First-principles data

(101)-oriented alpha-cristobalite SiO₂ with 4.9 Q3 Si-OH surface sites per nm², band of the rock of CH3 bonded to N (the highest in wavenumber of 3 such; 3 modes per cell) at the reacting site before the step O-Mo(NMe2)3* → O-MoH(NMe2)2* + MeN=CH2 (earlier: Mo(NMe2)4 binds at O-H and loses NMe2 as HNMe2), 1.6 nm² cell by rev-vdW-DF2 (remark: such values missed their lab check in r2SCAN+rVV10) -> intensity-weighted harmonic frequency ΣI_iω_i/ΣI_i 1217 cm-1